formula	space group	functional	remark	formation energy [eV/atom]
Ta$_{4}$CN$_{3}$	No. 35	WC	doubtful: it includes the strain energy of another functional's geometry	-1.3
Ba$_{3}$MoO$_{6}$	No. 12	DFT (LDA)	doubtful: it includes the strain energy of another functional's geometry	-2.9
paramelaconite (Cu$_{4}$O$_{3}$)	-	hybrid DFT (HSE06)	-	-0.6
BaAgO$_{2}$	No. 123	DFT-PBEsol	-	-1.5
Ba$_{2}$Ca$_{6}$Zn$_{3}$Ag	No. 107	MS-B86bl	doubtful: it includes the strain energy of another functional's geometry	-0.1
MgZnBe$_{2}$Se$_{4}$	No. 82	DFT (LDA)	-	-0.9
Pb$_{4}$HgSTe$_{4}$	No. 160	hybrid DFT (HSE06)	-	-0.3
Ba2MgInZn2Ga4	C222	hybrid DFT (HSE06)	-	-0.4